First-principles data

Compound  System  Theory  Remark  Result
α-cristobalite SiO2(101) with 4.9 single silanols per nm²  C atom (in a molecule with no bond to the surface; bonded to 3 H and N; one of 2 alike) of intact adsorbed Me2NNH2, coverage 0.61 per nm²  HSE06 ΔSCF on r2SCAN+rVV10 geometries  not checked against measurements  core-level C 1s binding-energy shift (relative to C bonded to 3 H and N in gaseous Me2NNH2, a mean over 2 such atoms) 0.56 eV
amorphous HfO$_{2}$ with 6.7 OH groups/nm²  C atom (in C6H17HfN2O; bonded to 2 H, N and C; 2.5 Å above the adsorbate-free surface's top heavy atom) of the adsorbed product of the step O-Hf(NEtMe)3* + H2O → O-Hf(NEtMe)2(OH)* + HNEtMe (earlier: Hf(NEtMe)4 binds at O-H and loses NEtMe as HNEtMe), surface coverage 0.84 nm⁻²  r2SCAN ΔSCF on r2SCAN+rVV10 geometries  not checked against measurements; one small patch, and a learned potential made the glass; the product may have lower forms  XPS chemical shift of C 1s vs. C bonded to 2 H, N and C in Hf(NEtMe)4(g) -1.08 eV; initial-state C 1s binding-energy shift with respect to C bonded to 2 H, N and C in the gas-phase Hf(NEtMe)4 molecule -0.36 eV; carbon 1s core-level shift, final-state component, relative to C bonded to 2 H, N and C in gaseous TEMAH -0.72 eV
nitrided SiO2 on the polar faces of 4H-SiC  C atom (bonded to 1 H at 1.09 Å and 3 Si at 1.98 to 2.02 Å; 4.5 Å from the defect's centre; 0.5 Å into the amorphous SiO2 from the interface at the Si face (0001) of 4H-SiC) at an O vacancy with added 2 H (charge 0; 1.3 Å into the amorphous SiO2 from the interface at the Si face (0001) of 4H-SiC) in a stack  HSE06 ΔSCF  atoms' shifts narrowly missed their lab check; one small model of the interface  C 1s core-level shift (CLS) referenced to the same atom in the defect-free cell 0.01 eV
β-Si$_{3}$N$_{4}$(0001) surface with 6.0 NH$_{2}$ and 6.0 NH groups per nm²  C atom (in a molecule with no bond to the surface; bonded to 3 H and N; one of 6 alike) of intact adsorbed HfCp(NMe2)3, surface coverage 0.67 nm⁻²  r2SCAN ΔSCF on r2SCAN+rVV10 geometries  not checked against measurements  C 1s core-level shift relative to C bonded to 3 H and one N in gas-phase CpHf(NMe2)3 -0.58 eV; initial-state term of the carbon 1s core-level shift (CLS), taking carbon bonded to 3 H and N in an isolated (C₅H₅)Hf[N(CH₃)₂]₃ molecule as zero -0.03 eV; C 1s XPS shift, final-state part (ref. C bonded to 3 H and 1 N in HfCp(NMe2)3 gas) -0.55 eV